{"compound": "CsAuCdSe₂", "space_group": "C2/m", "system": "V(Cd)× defect, supercell size: 30 atoms", "method": "DD-RSH-CAM", "theoretical max. energy gap near EF [eV]": 2.306, "theoretical highest occupied to lowest unoccupied eigenvalue gap [eV]": 0.022, "maximum spin magnetic moment on a single atom [μ_B]": 0.276}
{"compound": "PdNiSn", "system": "slab cut parallel to the (010) plane, roughly 9 angstroms thick, using the ordered phase's crystallographic axes, outermost palladium atoms replaced by copper", "method": "DFT (r2SCAN)", "work function [eV]": 4.47}
{"compound": "CrIr₅(110) slab", "space_group": "P4/mmm", "system": "5.7 Å thick film", "method": "PBEsol+DMFT", "largest paramagnetic-state d-shell local moment at long times [μ_B]": 3.601, "maximum instantaneous local moment of a d shell [μ_B]": 3.842}
{"compound": "PdAuSn₆Sb₂", "space_group": "C2", "method": "hybrid DFT (HSE06)", "theoretical band-gap energy [eV]": 0.00}
{"compound": "BaPdIn", "space_group": "C2/m", "system": "(001) surface, 22.8 Å film", "method": "HISS", "work function [eV]": 2.27}
{"compound": "CuHg₂AlSe₄", "space_group": "I4̄", "system": "Ga(Hg) defect (site 1 of 2), sublattice concentration 1/8", "method": "DFT (r2SCAN)", "lattice parameter along the a axis [Å]": 5.927, "unit-cell parameter c [Å]": 11.45, "average distance from the dopant site to its 4 nearest neighbors [Å]": 2.495, "lattice volume change on a per-atom basis [%]": -0.359}
{"compound": "Mg₄La₂PtAg(010) slab", "space_group": "Amm2", "system": "6.6 Å thick film", "method": "hybrid DFT (HSE06)", "remark": "doubtful: it includes the strain energy of another functional's geometry", "surface energy per unit area [J/m²]": 0.93}
{"compound": "Pt2GaSi", "space_group": "P21/m", "method": "MS1", "remark": "doubtful: it includes the strain energy of another functional's geometry", "ΔEf [eV per atom]": -0.72}
{"compound": "rock-salt PbTe", "system": "Pb(Te)× defect, supercell size: 32 atoms", "method": "DFT-PBEsol", "remark": "doubtful", "net spin magnetic moment per cell [μ_B]": 0.244, "maximum spin magnetic moment on a single atom [μ_B]": 0.039}
{"compound": "Sr2Zn6Sn3", "space_group": "P31m", "system": "neutral Sr-on-Sn antisite, 33-atom cell", "method": "DFT-PBEsol", "average outward displacement of the defect's nearest neighbors [Å]": 0.161, "maximum change in position of a host atom [Å]": 2.137}
{"compound": "AgBiOSe", "space_group": "P4/nmm", "method": "DFT (r2SCAN)", "theoretical smallest direct gap [eV]": 0.950}
{"compound": "Zr3MoAl2N2", "space_group": "P3m1", "system": "Hf substituting for Zr (site 1 of 3), 1 in 12", "method": "DFT (r2SCAN)", "mean density of states in a window of roughly ±0.4 eV centred on EF [states/eV per atom]": 0.413}
{"compound": "NaGaGeS₄", "space_group": "I4̄", "system": "Al(Ge) defect, sublattice concentration 1/4", "method": "DFT (r2SCAN)", "lattice parameter along the a axis [Å]": 6.211, "unit-cell parameter c [Å]": 8.829, "average distance from the dopant site to its 4 nearest neighbors [Å]": 2.249, "lattice volume change on a per-atom basis [%]": 0.440}
{"compound": "TlCu3Se2", "space_group": "C2/m", "method": "hybrid DFT (HSE06)", "ΔEf [eV per atom]": -0.32}
{"compound": "FeBiO₄(110) slab", "space_group": "I4₁md", "system": "7.3 Å thick film", "method": "DFT-PBEsol", "maximum spin magnetic moment on a single atom [μ_B]": 2.200, "mean density of states in a window of roughly ±0.2 eV centred on EF [states/eV per atom]": 0.341, "spin polarization ratio near the Fermi energy [%]": 60.85}
{"compound": "ScSbSe₂S", "space_group": "Pm", "method": "BEEF-vdW", "volume per atom [Å³/atom]": 27.4}
{"compound": "YZrP₂(101̄0) slab", "space_group": "R3̄m", "system": "7.7 Å thick film", "method": "DFT (r2SCAN)", "mean density of states in a window of roughly ±0.2 eV centred on EF [states/eV per atom]": 0.629}
{"compound": "ordered Ga₀.₅Al₀.₅Sb", "space_group": "C222", "system": "Sb(Ga)× defect (site 1 of 2), supercell size: 24 atoms, reference: pure elements", "method": "WC", "remark": "doubtful: it includes the strain energy of another functional's geometry", "energy of formation [eV]": 1.81}
{"compound": "Cd₃AsI₃", "space_group": "Pm", "system": "Zn(Cd) defect (site 3 of 3), sublattice concentration 1/12", "method": "DFT (r2SCAN)", "theoretical max. energy gap near EF [eV]": 1.485, "theoretical highest occupied to lowest unoccupied eigenvalue gap [eV]": 1.485}
{"compound": "HfCo₄Ga₃", "space_group": "P4/mmm", "system": "Sc(Hf) defect, sublattice concentration 1/4", "method": "optPBE-vdW", "remark": "doubtful: it includes the strain energy of another functional's geometry", "energy of substitution [eV]": -0.12}
{"compound": "ordered Rb₀.₅K₀.₅PbI₃", "space_group": "R3", "system": "Te(I) defect (site 1 of 2), sublattice concentration 1/18", "method": "PBEsol+D3(BJ)", "net spin magnetic moment per cell [μ_B]": 0.986, "maximum spin magnetic moment on a single atom [μ_B]": 0.332}
{"compound": "ordered Li₂SiSe₂.₅S₀.₅", "space_group": "Cm", "method": "DFT-PBEsol", "average high-frequency dielectric constant": 5.211, "long-wavelength refractive index n∞ averaged over polarisation directions": 2.283}
{"compound": "RhCo₈S₈", "space_group": "I4/mmm", "system": "Mn(Co) defect, sublattice concentration 1/16", "method": "DFT-PBEsol", "energy of substitution [eV]": 0.28}
{"compound": "TiCu₉In₂", "space_group": "C2/m", "method": "DFT (LDA)", "mean density of states in a window of roughly ±0.4 eV centred on EF [states/eV per atom]": 0.529}